Computed values

r2SCAN ΔSCF on r2SCAN+rVV10 geometries run on clean AlN(10-10) surface, Co atom (bonded to 7 C, and to Al of the surface) of intact adsorbed CoCp(CO)2, coverage 1.08 × 10¹⁴ cm⁻² (remark: its lab check passed, but had no case like this; its calibration, in a metal, may not carry over; less sure for a transition metal in a compound) finished: core-level Co 2p3/2 binding energy (from the vacuum level of the adsorbate-free surface, calibrated to one measured line) = 785.62 eV
HSE06 on r2SCAN geometries run on a-In–Ga–Zn–O with cation ratio In:Ga:Zn = 2:3:1, In atom (bonded to 5 O; 3.33 Å from the defect) at an O vacancy (charge 0; the missing O was bonded to 1 In and 2 Ga; nearest metals In at 1.3 Å, Ga at 1.8 Å, Ga at 2.4 Å, In at 3.3 Å and Zn at 3.5 Å) (remark: such values missed their lab check, which had only other elements; a learned potential made the glass; the sign means little, as η is near 1) finished: quadrupole coupling C_Q of ¹¹⁵In = 199 MHz
DD-r2SCAN run on baddeleyite-type HfO2, substitutional niobium impurity at the hafnium site paired with a vacancy on the hafnium sublattice, lowest-energy configuration for each charge state (remark: not checked against measurements) finished: lowest principal value of the elastic dipole (positive if it expands the crystal) (charge -3, Fermi level at the valence band top) = 0.4 eV, middle principal value of the elastic dipole (positive if it expands the crystal) (charge -3, Fermi level at the valence band top) = 0.7 eV, highest principal value of the elastic dipole (positive if it expands the crystal) (charge -3, Fermi level at the valence band top) = 15.7 eV
r2SCAN on r2SCAN+rVV10 geometries run on ZrSiO4 in the amorphous state, reaction Zr-O + NH3 → Zr-NH2 + H-O of one molecule with one Zr-O bond, scission of a representative 1.99 Å bond, with 6 O around the attacked zirconium and 3 Zr around the leaving oxygen, whose other bonds lie 107° and 119° from it (remark: the same calculation in r2SCAN+rVV10 missed its lab check on reaction energies; a learned potential made the glass; other bonds change too; the search is unsure in glasses with a metal; the attacked bond doesn't fully break) finished: reaction energy (from the free gas and the empty glass, negative if favourable) = 1.30 eV
HSE06 (partly with r2SCAN force constants) + T-matrix and Boltzmann transport run on beta-Si3N4, iron at an interstitial site, charge state 0, 2 unpaired spins, defect concentration 1e20 cm⁻³ (remark: the same calculation in r2SCAN missed its lab check; leaves out scattering by the defect's spin or reorientation; this method makes the pure crystal's conductivity far too high) finished: mean phonon-defect scattering rate from the force-constant change alone (2 THz) = 0.18 ns⁻¹, mean phonon-defect scattering rate from the force-constant change alone (3 THz) = 2.7 ns⁻¹, mean phonon-defect scattering rate from the force-constant change alone (4 THz) = 6.9 ns⁻¹, mean phonon-defect scattering rate from the force-constant change alone (6 THz) = 59 ns⁻¹, mean phonon-defect scattering rate from the force-constant change alone (8 THz) = 110 ns⁻¹, mean phonon-defect scattering rate from the force-constant change alone (12 THz) = 110 ns⁻¹
DFT (LDA) run on wurtzite AlN co-doped with B (4.17% of cation sites) and La (4.17% of cation sites), σ = 0, Al44B2La2N48 SQS (one configuration), lowest path found for P reversal of 48 f.u., no constraint on the path (remark: not checked against measurements) finished: switching barrier = 76.5 meV per formula unit
rev-vdW-DF2 run on reaction MoH2Cp2* + H* → MoHCp2* + H2* on Mo(111) (remark: the barrier may be far too high, as the path may not begin at the reactant's lowest pose) finished: zero-point correction to the forward barrier = -0.03 eV
ωB97M-V//r2SCAN+rVV10 run on F-terminated m-HfO2(-111) (18.3 F nm⁻²), reaction Hf(C2H5)2* + 2 F* → Hf vacancy + HfF2(C2H5)2(g) at a top Hf atom (originally bonded to 6 F; already out on the surface, 6.3 Å from its lattice site), 1.31 nm² supercell with the surface rebuilt (remark: not checked against measurements; the surface has many rebuilt forms, and lower ones may exist; the surface is metastable, as it has a lower form) finished: desorption energy of the etch product = 2.60 eV
DFT-r2SCAN run on amorphous In-Zn oxide (In:Zn = 1:5), O atom (bonded to 2 In and 2 Zn; 2.85 Å from the defect) at an O vacancy (charge 0; the missing O was bonded to 4 Zn; nearest metals Zn at 1.6 Å, Zn at 1.7 Å, Zn at 1.8 Å, Zn at 2.5 Å and In at 3.0 Å) (remark: not checked against measurements; a learned potential made the glass; it may ionize in a larger cell; with the core hole its sign may differ) finished: initial-state O 1s binding-energy shift (relative to its element's mean in the defect-free film) = 0.05 eV, initial-state O 1s binding-energy shift (relative to the same atom without the defect) = 0.10 eV
harmonic transition-state theory on RPBE//rev-vdW-DF2 run on HCHO(a) → CH2(a) + O(a) on Ru(0001) precovered with 1.3 1,5-COD/nm², 1.59 nm² cell, cod: 1,5-cyclooctadiene finished: log10 of the forward rate constant in s⁻¹ (200 °C) = 4.7, log10 of the forward rate constant in s⁻¹ (300 °C) = 6.2, log10 of the forward rate constant in s⁻¹ (400 °C) = 7.3, log10 of the backward rate constant in s⁻¹ (300 °C, per site at unit coverages) = -2.4
HSE06 ΔSCF on r2SCAN+rVV10 geometries run on clean β-Ga2O3(010) surface, I atom (bonded to 2 Ga of the surface) of reacted SiH2I2 (split into SiH2 (on O) and 2 × I (on Ga)), coverage 0.73 × 10¹⁴ cm⁻² (remark: not checked against measurements; the surface is metastable, as it has a lower form; other products may be lower) finished: core-level I 3d5/2 binding-energy shift (relative to I bonded to Si in gaseous SiH2I2) = -0.45 eV
DFT-r2SCAN run on wurtzite GaN in P63mc, Ca on Ga's site next to a vacancy of Ga, net spin 1 μB at charge -1 and 2 μB at charge -2, in a metastable form at charge -2 (remark: one charge is never the lowest (negative U); the pair isn't bound at some charges; one charge would lose its carrier to a band) finished: mass-weighted displacement ΔQ between the charge states (-1/-2) = 3.20 amu^½ Å, largest displacement of an atom between the charge states (-1/-2) = 0.31 Å
HSE06 (relaxed in HSE06) + transition-state theory with r2SCAN prefactors run on interstitial H in amorphous In-Ti oxide (In:Ti = 5:1), mean over sites (remark: a learned potential made the glass; not checked against measurements; only 5 of 18 sites gave a value) finished: log10 of the lowest-barrier hop's rate per second (charge -1, from H on metal to a hydroxyl, at 100 °C) = 3.1, log10 of the lowest-barrier hop's rate per second (charge -1, from H on metal to a hydroxyl, at 250 °C) = 6.0, log10 of the lowest-barrier hop's rate per second (charge -1, from H on metal to a hydroxyl, at 400 °C) = 7.7
r2SCAN+rVV10 run on GeSe in the amorphous state, reaction Ge-Ge + HF → Ge-F + H-Ge of one molecule with one Ge-Ge bond, average of 3 typical bonds (remark: this method missed its lab check on reaction energies; a learned potential made the glass; many such bonds gave no path) finished: reaction energy (from the free gas and the empty glass, negative if favourable) = 0.25 eV
LAK on r2SCAN geometries run on gallium zinc oxide (amorphous, 2 Ga per 1 Zn), O atom (bonded to 3 Ga; 3.34 Å from the defect) at an O vacancy with one H 4.1 Å away (charge -1; as H on metal; the missing O was bonded to 2 Ga and 1 Zn; the metals nearest to the vacant site are Zn at 1.3 Å, Ga at 1.4 Å, Ga at 2.5 Å, Ga at 3.3 Å and Ga at 3.7 Å) (remark: such values missed their lab check; a learned potential made the glass; metals trap two of the electrons; includes a lasting rearrangement of the glass) finished: quadrupole coupling C_Q of ¹⁷O = 5.45 MHz
r2SCAN molecular dynamics run on α-cristobalite SiO2(101) surface with 4.9 F atoms per nm², one impact of a neutral 25 eV Ar atom, projectile launched perpendicular to the surface, aimed to miss fluorine at height 0.9 Å by 0.67 Å and silicon at depth 0.6 Å by 1.21 Å, 0 K substrate, negative depths lie above the highest host atom (remark: one trajectory, not a mean) finished: kinetic energy of the projectile (at 54.7 fs) = 3.87 eV, kinetic energy of the projectile (at 102.6 fs) = 1.62 eV, kinetic energy of the projectile (at 122.7 fs) = 2.25 eV, kinetic energy of the projectile (at 141.4 fs) = 2.69 eV, kinetic energy of the projectile (at 177.4 fs) = 2.78 eV
DFT (LDA) run on wurtzite BeO with Zn on 4.17% of the cation sites, stress-free, one quasi-random Be46Zn2O48 cell, lowest unconstrained path found for polarization reversal in 48 formula units (remark: not checked against measurements) finished: switching barrier = 60.2 meV per formula unit
RPBE run on C diffusion along the Σ3 (111)[1-10] symmetric tilt grain boundary in fcc Ir (remark: the same calculation in r2SCAN missed its lab check) finished: energy of the substitutional C above the most stable state of C there = 0.41 eV, energy of the interstitial C above the most stable state of C there = 0.00 eV
rev-vdW-DF2 run on NH3* → NH2* + H* on the Al-terminated D0₂₃ ZrAl3(110) surface finished: N-H distance in the transition state (breaking bond) = 1.55 Å, magnitude of the transition state's imaginary frequency (rigid slab) = 1023 cm-1, net Bader charge on the adsorbate in the transition state = -0.99 e, zero-point correction to the forward barrier = -0.25 eV
LAK on r2SCAN geometries run on gallium zinc oxide (amorphous, 1 Ga per 5 Zn), H atom (of a hydroxyl; nearest O at 0.994 and 1.67 Å; its O has Zn at 1.94 Å (which has 4 O), Zn at 2.01 Å (4 O), Zn at 2.10 Å (4 O)) at interstitial H (charge +1; as a hydroxyl; nearest metals Zn at 2.5 Å, Ga at 2.5 Å, Zn at 2.5 Å, Zn at 2.6 Å and Zn at 2.7 Å) (remark: such values missed their lab check, which had only other elements; a learned potential made the glass) finished: quadrupole coupling C_Q of ²H = 0.204 MHz, field-gradient asymmetry η = 0.07
DFT-r2SCAN run on diffusion of the N self-interstitial along the Σ17 (410)[001] symmetric tilt grain boundary in rock-salt TiN (remark: not checked against measurements) finished: segregation energy from the same defect in bulk TiN (negative if bound) = -4.73 eV
DFT-r2SCAN run on OsAl in Pm-3m, No. 221, unsupported (110) film with a thickness of 0.42 nm, made, at 300 K, for charge transport in the [1-10] direction in a slab of 2 atomic planes (remark: not checked against measurements) finished: ballistic conductance per width (Fermi level shifted by -0.2 eV) = 6.99 G₀/nm, ballistic conductance per width (Fermi level shifted by -0.1 eV) = 7.10 G₀/nm, ballistic conductance per width (Fermi level shifted by +0.1 eV) = 7.34 G₀/nm, ballistic conductance per width (Fermi level shifted by +0.2 eV) = 7.26 G₀/nm
transition-state theory on rev-vdW-DF2 run on a single Na adatom on bare β-Mo2N(001) (remark: the same calculation in r2SCAN+rVV10 missed its lab check on barriers; only a scale, as the barrier is under 3 kT) finished: rate per path of hopping in the easiest direction (250 °C) = 1.2e+11 s⁻¹, rate per path of hopping in the easiest direction (400 °C) = 2.3e+11 s⁻¹
ωB97M-V/SMD//B3LYP-D4 run on Si-O bond breaking by F⁻(aq) in SiO2 modeled as a Si(OH)F2-OSiH3 cluster, explicit solvation by 4 further H2O, 1 mol dm⁻³ etchant, by an associative mechanism (remark: this method missed its lab check) finished: Gibbs energy of the reactant complex relative to the separated reactants (25 °C) = 10.0 kJ/mol, Gibbs energy of the first intermediate relative to the separated reactants (adduct, 25 °C) = -20.3 kJ/mol, Gibbs energy of the second transition state relative to the separated reactants (Si-O forms, 25 °C) = 7.2 kJ/mol, Gibbs energy of the second intermediate relative to the separated reactants (adduct, 25 °C) = 6.6 kJ/mol, Gibbs energy of the third transition state relative to the separated reactants (2 H transfers, 25 °C) = 43.1 kJ/mol, Gibbs energy of the third intermediate relative to the separated reactants (adduct, 25 °C) = 43.0 kJ/mol
B3LYP-D4/C-PCM run on the intermediate in the aqueous oxidation of the Si-Ge bond of Si(GeH3)(SiH3)(OH)-GeH3 (a cluster model of SiGe) by HO2⁻, 3 further explicit waters, etchant at 1 mol/L, multistep oxidation; at this point: adduct finished: Si-Ge distance (bond to the leaving group) = 2.635 Å
RPBE on rescaled r2SCAN geometries run on additional Cl atom in a-Mo2C, in one cell, at the highest saddle of the easiest endless path, with nearby atoms Mo 2.25, Mo 2.30, Mo 2.32, Mo 2.38, C 2.56, Mo 2.72, Mo 2.86 Å away, without zero-point energy (remark: not checked against measurements; for H in metallic glasses such barriers are mostly above the measured ones; a learned potential made the glass) finished: activation energy of permeation (per atom, from Cl2 gas) = 4.30 eV
r2SCAN ΔSCF run on 4H-SiC in P63mc, No. 186, substitutional gallium impurity at the silicon site paired with hydrogen at an interstitial site, 4H polytype, charge 0, on the Si site with 4 C at 1.89 to 1.90 Å, atom: C with 1 H at 1.10 Å and 3 Si at 1.87 to 1.89 Å, 1.1 Å from the defect (remark: such values missed their lab check) finished: initial-state part of the C 1s shift (relative to the same site in the perfect crystal) = 0.50 eV, final-state (screening) part of the C 1s shift (relative to the same site in the perfect crystal) = 0.06 eV
r2SCAN on HSE06 geometries run on rutile SnO2 in P42/mnm, No. 136, substitutional nitrogen impurity at the oxygen site paired with a substitutional nitrogen impurity at the oxygen site, charge +2, spin 1, about C1 symmetry, nucleus: Sn with 5 O at 2.01 to 2.08 Å and 1 N at 2.24 Å, 2.93 Å from the atom with the most spin (remark: the isotropic part lacks core polarization) finished: isotropic ¹¹⁹Sn hyperfine coupling a = -517 MHz, axial ¹¹⁹Sn hyperfine coupling b (A∥ = a + 2b) = -25.4 MHz
rev-vdW-DF2 run on H-terminated Si(110) (apart from the reaction site), band of the antisymmetric Ga-C stretch of CH3 bonded to Ga (one mode per cell) at the reacting site after the step Ga(CH3)3(g) → Ga(CH3)2* + CH3* (at two bonded surface atoms (bare Si and bare Si)), cell area 1.3 nm² (remark: the product may have lower forms) finished: harmonic wavenumber = 544 cm-1
DFT-r2SCAN run on an O vacancy near the interface of amorphous La2O3 on amorphous HfO2, 2.3 Å into the amorphous La2O3 from interface 1, at a site bonded to 4 La (remark: one site in one model; one charge is only metastable; the glass itself may hold the carrier; a lower electronic state wasn't relaxed; not converged with the cell's size; the same calculation in HSE06 missed its lab check) finished: transition level above valence band of amorphous La2O3 (-1/-2) = 3.84 eV
r2SCAN on r2SCAN+rVV10 geometries run on GeS2 in the amorphous state, one Ne atom, bottleneck of one cell, d(center–nearest atom) = 2.39 Å in the unperturbed host, guest–host d_min = 2.75 Å for Ne···S (remark: not checked against measurements; a learned potential made the glass; the barrier is only a lower bound for its path; the top is approximate, as no saddle converged) finished: barrier to permeation (highest point of the easiest path through the glass, relative to the free gas) = 0.29 eV, barrier to diffusion (highest point of the easiest path through the glass, relative to the lowest site) = 0.31 eV
DFT-r2SCAN run on diamond (C), substitutional beryllium paired with substitutional silicon, lowest-energy configuration for each charge state finished: lowest principal value of the elastic dipole (positive if it expands the crystal) (charge 0) = 0.7 eV, middle principal value of the elastic dipole (positive if it expands the crystal) (charge 0) = 37.3 eV, highest principal value of the elastic dipole (positive if it expands the crystal) (charge 0) = 37.3 eV